{"formula": "VNbSrO6", "sg": "P212121", "xc": "DFT-r2SCAN", "net moment [μB/atom]": 0.0}